{"compound": "H3PO4-promoted Si–N hydrolysis of SiH2(NH2)-NHSiH3 (H-rich nitride/polysilazane cluster model) in water", "system": "3 further explicit waters, etchant at 1 mol/L, associative path", "method": "ωB97M-V/SMD//B3LYP-D4", "remark": "this method missed its lab check; no saddle was found, so a constrained structure stands in for it", "electronic energy of the sixth transition state relative to the separated reactants (Si-N breaks) [kJ/mol]": -72.2}